* VO(AsO4) in P4/n: DD-r²SCANH with spin-orbit coupling Eg^dir − Eg (DD-r2SCANH) 0.21 eV
* CuLiO2 in Cmme: DD-r²SCANH with spin-orbit coupling Eg^dir − Eg (DD-r2SCANH) 0.48 eV
* Sr(HSeO3)2 in P-1: DD-r²SCANH with spin-orbit coupling Eg^dir − Eg (DD-r2SCANH) 0.09 eV
* orthorhombic potassium magnesium chloride: DD-r²SCANH Eg^dir − Eg (DD-r2SCANH) 0.00 eV
* In2K2Rb2O3 in P-1: DD-r²SCANH with spin-orbit coupling Eg^dir − Eg (DD-r2SCANH) 0.00 eV
* ScCsO2 in P6_3/mmc: DD-r²SCANH with spin-orbit coupling Eg^dir − Eg (DD-r2SCANH) 0.62 eV
* niobium oxide dichloride (NbOCl2) in C2: DD-r²SCANH with spin-orbit coupling Eg^dir − Eg (DD-r2SCANH) 0.09 eV